OFR2 run on tetragonal Mo2TaNb2 (I4/mmm) finished: electronic density of states near the Fermi level (within about 0.2 eV) = 0.806 states/eV per atom